Calculated properties

- Mg$_{2}$Hg$_{2}$ZnTe$_{5}$ (#119): MACE-MPA-0 (machine-learned potential) bulk modulus 36 GPa
- CaGeSeO$_{6}$ (#149): GGA-PBEsol bulk modulus 121 GPa
- CoAu$_{7}$ (#139): SevenNet-0 (machine-learned potential) (remark: doubtful) bulk modulus 127 GPa
- lithium orthovanadate (#217): GGA-PBEsol bulk modulus 97 GPa